Compound & Space group & Case & Theory & Remark & Result \\
\hline
a regular Si-Si bond near the interface of SiO2 on Si0.75Ge0.25(001) strained to Si & - & 1.6 Å into the Si0.75Ge0.25 from interface 1, total charge 0, reaction: Si-Si + H2 → Si-H + H-Si & r²SCAN & one path at one site in one model; the reactants have a lower arrangement; not checked against measurements & ΔE$_{IS}$ vs. neutral site + H$_2$(g) 0.81 eV \\
monolayer MoS2, with one top S in 16 missing & - & etch step CCl4(g) → CCl3 (near the surface, with no covalent bond to it) + Cl (on 3 Mo) (CCl4 breaking its C-Cl bond), cell area 1.40 nm² & RPBE//r2SCAN+rVV10 & not checked against measurements & energy of adsorption before the reaction step (negative if bound) 0.27 eV \\
CH$_2$NH adsorbed on the Ni (111) facet & - & - & r2SCAN+rVV10//rev-vdW-DF2 & the same calculation in rev-vdW-DF2 missed its lab check & adsorbate binding energy (negative = attractive) -1.62 eV; formation energy taking CH$_4$(g), NH$_3$(g) and H$_2$(g) as reference states 1.07 eV \\
formation of the SnCl$_2$(NH$_2$)⁺/Cl⁻ ion pair in electron collisions with free SnCl$_3$(NH$_2$) molecules & - & - & B2GP-PLYP-D3(BJ)//ωB97X-D3(BJ) & not checked against measurements & thermochemical threshold E$_{th}$(0 K) 8.03 eV \\
Si$_3$N$_4$ (silicon nitride) & #176 & β-Si$_3$N$_4$ structure, uniaxial compression along [10-10], all other stress components relaxed & r²SCAN & on a coarse k-mesh that may miss the band edges & band-gap energy at the highest point of the r2SCAN stress–strain curve 3.63 eV \\
gaseous Sn(SH)2 & - & name: bis(sulfanyl)tin & ωB97M-V//ωB97X-D3(BJ) & - & S 3p contribution to the hole orbital after ionisation without geometry relaxation 44 %; Sn 5p contribution to the hole orbital after ionisation without geometry relaxation 27 %; Sn 5s contribution to the hole orbital after ionisation without geometry relaxation 24 %; root-mean-square radius of the orbital emptied on vertical ionisation 2.2 Å \\
Pt & Fm-3m & free-standing 0.23 nm thick (111) film, 1 atomic layer, 300 K, current along [10-1] & GGA-PBEsol & not checked against measurements & ballistic conductance per unit width for a Fermi level shift of -0.2 eV 10.3 G₀/nm; ballistic conductance per unit width for a Fermi level shift of -0.1 eV 8.61 G₀/nm; ballistic conductance per unit width for a Fermi level shift of +0.1 eV 7.20 G₀/nm; ballistic conductance per unit width for a Fermi level shift of +0.2 eV 6.48 G₀/nm \\
a-InGaZnO$_4$ surface, OH coverage 6.9 nm⁻² & - & reaction O-ZnEt* + H2O → O-Zn(OH)* + C2H6 (co-reactant's ligand exchange; following O-H* + ZnEt2 → O-ZnEt* + C2H6; the grafted Zn is bonded to two O of the surface), surface supercell of 1.16 nm² & r2SCAN+rVV10 & this method missed its lab check on barriers; one patch of a glass that a learned potential made; the barrier may be largely the molecule's release from another site & activation barrier from the adsorbed state 1.25 eV; apparent activation energy (TS relative to the separated reactants) 0.22 eV; reverse activation barrier measured from the adsorbed final state 1.03 eV \\
bond scission step SiH$_3$N(C(CH$_3$)(NCH$_3$))(CH$_3$)* → SiH$_2$N(C(CH$_3$)(NCH$_3$))(CH$_3$)* + H* on the Si termination of CoSi$_2$(111) & - & - & optB88-vdW//rev-vdW-DF2 & the same calculation in rev-vdW-DF2 missed its lab check; the saddle is mainly another motion than the bond's breaking & E$_a$ from the adsorbed reactant 0.48 eV; transition-state energy referenced to the vapour-phase reactant -0.69 eV \\
hydroxylated α-Al$_2$O$_3$(0001) surface with 15.3 bridging OH groups per nm² & - & band of the bend of OH bonded to two Al (mixed with the symmetric N-C stretch of CH3 bonded to N; rock of CH3 bonded to N; the higher in wavenumber of 2 such; 2 modes per cell) at the reacting site after the step O-H* + SiMe2(NMe2)2 → O-SiMe2(NMe2)* + HNMe2, simulation cell of 1.4 nm² & GGA-PBEsol & such values missed their lab check in r2SCAN+rVV10; the product may have lower forms & intensity-weighted band centre (harmonic) 1006 cm⁻¹ \\
rutile-structured TiO$_2$ with 2 aluminum substituted for titanium and 1 missing oxygen atom per 8 formula units & - & (101) film strained to lattice-match SnO$_2$, minimum-energy configuration among those sampled, P1 space group, ideal rutile coordinate system & PBEsol on r2SCAN+rVV10 geometries & not checked against measurements & average Born effective charge of Al along the a axis 3.41 e; average Born effective charge of Al along the b axis 3.48 e; average c-axis Born charge of aluminum 3.60 e; average Born effective charge of Ti along the a axis 4.60 e; average Born effective charge of Ti along the b axis 4.68 e; average c-axis Born charge of titanium 6.22 e \\
adsorbed CH$_3$ on the Al/Ir-terminated (110) surface of IrAl & - & A = 1.02 nm² & rev-vdW-DF2 & the surface itself rearranges; at best metastable in rev-vdW-DF2; a forced packing, past saturation & electron work function at a surface coverage of 13.7 nm⁻² 4.34 eV; mean Bader charge per adsorbate at 13.7 per nm² -0.39 e \\
isolated neutral As–Re atom pair & - & lowest unrestricted SCF solution located & scalar-relativistic LDA & unlike r2SCAN's & number of unpaired electrons (n$_α$ − n$_β$) at r = 1.4 Å 2; number of unpaired electrons (n$_α$ − n$_β$) at r = 1.5 Å 2; number of unpaired electrons (n$_α$ − n$_β$) at r = 1.6 Å 2; number of unpaired electrons (n$_α$ − n$_β$) at r = 1.8 Å 2 \\
methylated amorphous SiO2 (a model of SiOCH), with 2.8 Si-CH3 and 1.4 OH per nm² & - & 1-octanethiol adsorbed, 2.90 nm² cell & optB88-vdW//r2SCAN+rVV10 & not checked against measurements; one patch of a glass that a learned potential made; the slab may have a lower form & non-dissociative adsorption energy (negative if bound) -1.14 eV \\
anatase polymorph of TiO$_2$ with 1 Sr and 2 Ta incorporated substitutionally at Ti sites for every 8 formula units & - & most stable ordering identified (P1), optimized at zero stress, undistorted anatase axes labeled so that a ≤ b, single-domain state at 0 K and fixed strain & DFT-LDA & the same calculation in r2SCAN+rVV10 missed its lab check; the cell is polar, so this may be a frozen ferroelectric's response & dielectric constant along b between fields of ±1 MV/cm 48.1; polarization change ΔP along b under a field of 1 MV/cm applied in the stiffer sense 3.97 μC/cm²; energy storage density at 1 MV/cm along b, in the stiffer direction 1.94 J/cm³; ΔP$_b$ from 0 to 1 MV/cm (E ∥ b, softer sense) 4.37 μC/cm²; dielectric energy density at 1 MV/cm applied in the more easily polarised sense of the b axis 2.19 J/cm³ \\
antipolar o-HfO$_2$ (Pbca) with 3.12% Mg cation substitution compensated by 1.56% vacancies on the O sublattice & - & ε$_{xx}$ = ε$_{yy}$ = +3% referred to the polar phase's (001) plane, this phase's own lowest-energy orientation, one SQS realization, Hf$_{31}$MgO$_{63}$ & GGA-PBEsol & not checked against measurements & ΔE relative to the polar Pca2_1 film -28.6 meV per formula unit \\